First-principles data

With PBE0-D3(BJ), we obtain for gaseous SnH3(OtBu) a molecular dipole of 1.18 D, a highest occupied molecular orbital (HOMO) energy of -7.39 eV, a calculated HOMO-LUMO energy gap of 6.99 eV, a zero-point energy (ZPE) of 382.1 kJ mol⁻¹, a molar entropy under standard conditions of pressure, 298 K of 400 J/(mol K) and a wavenumber of the strongest IR-active mode in the harmonic approximation of 1932 1/cm.
With PBE0-D3(BJ), we obtain for gaseous IrCp(CO)(PEt3) a molecular dipole of 4.01 D, a highest occupied molecular orbital (HOMO) energy of -5.05 eV, a calculated HOMO-LUMO energy gap of 4.69 eV, a zero-point energy (ZPE) of 773.0 kJ mol⁻¹, a molar entropy under standard conditions of pressure, 298 K of 580 J/(mol K) and a wavenumber of the strongest IR-active mode in the harmonic approximation of 2026 1/cm.
Calculations on an isolated pair of neutral Li and Tc atoms (lowest electronic state found, positive if the Tc end is positive) with scalar-relativistic r2SCAN yield a dipole moment with the atoms 0.35 Å apart of 1.02 D, a dipole moment with the atoms 0.4 Å apart of 1.09 D, a dipole moment with the atoms 0.45 Å apart of 1.92 D, a dipole moment with the atoms 0.5 Å apart of 2.19 D, a dipole moment with the atoms 0.6 Å apart of 2.62 D and a dipole moment with the atoms 0.7 Å apart of 2.82 D.
With ωB97M-V without VV10//ωB97X-D3(BJ), we obtain for gaseous GeClBr (name: bromochlorogermylene) a μ_tot of 2.12 D.
With scalar-relativistic r2SCAN, we obtain for an isolated neutral Cu–Se atom pair (lowest state found, positive when the dipole vector (− to +) points toward Se) a dipole moment with the atoms 0.25 Å apart of 3.38 D, a dipole moment with the atoms 0.3 Å apart of 2.95 D, a dipole moment with the atoms 0.35 Å apart of 0.71 D, a dipole moment with the atoms 0.4 Å apart of 0.95 D, a dipole moment with the atoms 0.45 Å apart of 2.90 D and a dipole moment with the atoms 0.5 Å apart of 2.91 D.
With rev-vdW-DF2, we obtain for gaseous Ru(tfac)2(CO)2 (from the crystal with space group P-1, 2 formula units per primitive cell, an ordered model of a disordered crystal) a total dipole moment μ_tot of 0.58 D, a lowest harmonic frequency of 15 1/cm, an average ruthenium–carbon bond length of 1.868 angstrom and an average ruthenium–oxygen bond length of 2.062 angstrom.
With PBE0-D3(BJ), we obtain for gaseous Al(CH3CH(CH2)CH3)2(CH3) a magnitude of the electric dipole moment, μ of 0.16 D, a highest occupied molecular orbital energy of -6.89 eV, a calculated HOMO–LUMO energy gap of 6.51 eV, a zero-point energy (ZPE) of 727.8 kJ mol⁻¹ and a molar entropy in the standard state at 298 K of 517 J/(mol K).
With ωB97M-V without VV10//ωB97X-D3(BJ), we obtain for gaseous PI (name: phosphorus monoiodide) a μ_tot of 0.04 D.
With PBE0-D3(BJ), we obtain for gaseous Ga(NMe2)3 a molecular dipole of 0.00 D, a highest occupied molecular orbital (HOMO) energy of -5.77 eV, a calculated HOMO-LUMO energy gap of 5.49 eV, a zero-point energy (ZPE) of 645.0 kJ mol⁻¹, a molar entropy under standard conditions of pressure, 298 K of 504 J/(mol K) and a wavenumber of the strongest IR-active mode in the harmonic approximation of 2963 1/cm.
Calculations on gaseous GeMe3(StBu) with PBE0-D3(BJ) yield a molecular dipole of 1.77 D, a highest occupied molecular orbital (HOMO) energy of -6.34 eV, a calculated HOMO-LUMO energy gap of 6.03 eV, a zero-point energy (ZPE) of 614.5 kJ mol⁻¹, a molar entropy under standard conditions of pressure, 298 K of 503 J/(mol K) and a wavenumber of the strongest IR-active mode in the harmonic approximation of 843 1/cm.
Calculations on an isolated neutral Be–Mg atom pair (lowest state found, positive when the dipole vector (− to +) points toward Mg) with scalar-relativistic r2SCAN yield a dipole moment with the atoms 0.05 Å apart of -0.46 D, a dipole moment with the atoms 0.07 Å apart of -0.88 D, a dipole moment with the atoms 0.1 Å apart of -1.48 D, a dipole moment with the atoms 0.125 Å apart of -1.88 D, a dipole moment with the atoms 0.15 Å apart of -2.17 D and a dipole moment with the atoms 0.2 Å apart of -2.47 D.
With scalar-relativistic r2SCAN, we obtain for an isolated pair of neutral Mn and Cu atoms (lowest electronic state found, positive if the Cu end is positive) a dipole moment with the atoms 0.25 Å apart of -0.64 D, a dipole moment with the atoms 0.3 Å apart of -0.19 D, a dipole moment with the atoms 0.35 Å apart of -2.07 D, a dipole moment with the atoms 0.4 Å apart of -3.81 D, a dipole moment with the atoms 0.45 Å apart of -2.29 D and a dipole moment with the atoms 0.5 Å apart of -1.69 D.
With PBE0-D3(BJ), we obtain for gaseous Cd(OiPr)2 a molecular dipole of 1.52 D, a highest occupied molecular orbital (HOMO) energy of -7.17 eV, a calculated HOMO-LUMO energy gap of 6.13 eV, a zero-point energy (ZPE) of 510.4 kJ mol⁻¹, a molar entropy under standard conditions of pressure, 298 K of 470 J/(mol K) and a wavenumber of the strongest IR-active mode in the harmonic approximation of 1193 1/cm.
Calculations on gaseous SnCl(NH2)3 (name: triamidochlorotin) with ωB97M-V without VV10//ωB97X-D3(BJ) yield a μ_tot of 0.48 D.
With ωB97M-V without VV10//ωB97X-D3(BJ), we obtain for gaseous WF3(NH2) (name: amidotrifluorotungsten) a μ_tot of 3.30 D.
With PBE0-D3(BJ), we obtain for gaseous ZrCp(OiPr)3 a molecular dipole of 0.77 D, a highest occupied molecular orbital (HOMO) energy of -6.86 eV, a calculated HOMO-LUMO energy gap of 6.60 eV, a zero-point energy (ZPE) of 991.5 kJ mol⁻¹, a molar entropy under standard conditions of pressure, 298 K of 684 J/(mol K) and a wavenumber of the strongest IR-active mode in the harmonic approximation of 1201 1/cm.
With scalar-relativistic r2SCAN, we obtain for an isolated neutral K–Ba atom pair (lowest state found, positive when the dipole vector (− to +) points toward Ba) a dipole moment with the atoms 1.2 Å apart of 1.70 D, a dipole moment with the atoms 1.3 Å apart of -0.84 D, a dipole moment with the atoms 1.4 Å apart of 0.07 D, a dipole moment with the atoms 1.5 Å apart of -0.39 D, a dipole moment with the atoms 1.6 Å apart of 0.28 D and a dipole moment with the atoms 1.8 Å apart of 0.70 D.
Calculations on gaseous CrCl2 with PBE0-D3(BJ) yield a molecular dipole of 2.44 D, a highest occupied molecular orbital (HOMO) energy of -7.72 eV, a calculated HOMO-LUMO energy gap of 3.69 eV, a zero-point energy (ZPE) of 5.4 kJ mol⁻¹, a molar entropy under standard conditions of pressure, 298 K of 306 J/(mol K) and a wavenumber of the strongest IR-active mode in the harmonic approximation of 487 1/cm.
With scalar-relativistic r2SCAN, we obtain for an isolated neutral Y–Ir atom pair (lowest state found, positive when the dipole vector (− to +) points toward Ir) a dipole moment with the atoms 0.35 Å apart of -1.75 D, a dipole moment with the atoms 0.4 Å apart of -3.26 D, a dipole moment with the atoms 0.45 Å apart of -3.05 D, a dipole moment with the atoms 0.5 Å apart of -1.20 D, a dipole moment with the atoms 0.6 Å apart of -3.16 D and a dipole moment with the atoms 0.7 Å apart of -4.93 D.
With ωB97M-V without VV10//ωB97X-D3(BJ), we obtain for gaseous GeH(NH2) (name: amidohydridogermanium) a μ_tot of 1.29 D.
With rev-vdW-DF2, we obtain for gaseous Ni(C10H20N3S2)2 (C10H20N3S2 has SMILES CCN(CC)C(=S)N=C([S-])N(CC)CC) (from the crystal with space group P-1, 2 formula units per primitive cell) a total dipole moment μ_tot of 0.01 D and an average nickel–sulfur bond length of 2.158 angstrom.
With PBE0-D3(BJ), we obtain for gaseous Ga(acac) (acac: acetylacetonato) a molecular dipole of 3.03 D, a highest occupied molecular orbital (HOMO) energy of -6.50 eV, a calculated HOMO-LUMO energy gap of 5.07 eV, a zero-point energy (ZPE) of 294.2 kJ mol⁻¹, a molar entropy under standard conditions of pressure, 298 K of 397 J/(mol K) and a wavenumber of the strongest IR-active mode in the harmonic approximation of 1643 1/cm.
Calculations on gaseous RuF(CO) (name: carbonylfluororuthenium) with ωB97M-V without VV10//ωB97X-D3(BJ) yield a μ_tot of 2.76 D.
With ωB97M-V without VV10//ωB97X-D3(BJ), we obtain for gaseous CHFI (name: fluoroiodomethyl radical) a μ_tot of 1.03 D.